First-principles data

We ran PBEsol on HSE06 geometries on a chromium substitutional on gallium in monoclinic InGaZnO₄ [No. 10] (Ga and Zn ordered in rows, charge +2, spin 1/2, about Cs symmetry, nucleus: O with 1 Cr at 1.63 Å and 2 Zn at 2.16 Å, 1.63 Å from the atom with the most spin) and found that its isotropic ¹⁷O hyperfine coupling a is 2.89 MHz, its axial ¹⁷O hyperfine coupling b (A∥ = a + 2b) is 3.60 MHz, its quadrupole coupling eQVzz/h of ¹⁷O is -1.34 MHz and its net spin on the atom (in its Voronoi cell) is -0.053 electrons.

We ran transition-state theory on HSE06-D3(BJ)//r2SCAN+rVV10 on the reaction OH* + pyrrole → NC4H4* + H2O on a-SiO₂ (4.1 OH/nm²) (A = 1.45 nm², P = 10 Pa) (remark: r2SCAN+rVV10 missed its lab check on sticking probabilities; an approximate top, which may be no true saddle; one patch of a glass that a learned potential made; the adsorbed and transition states count from slightly different forms of the surface; the slab has a lower form) and found that its Arrhenius activation energy of the reaction from the adsorbed state (250 °C) is 1.67 eV and its log10 of the rate constant of the reaction from the adsorbed state in s⁻¹ (250 °C) is -4.4.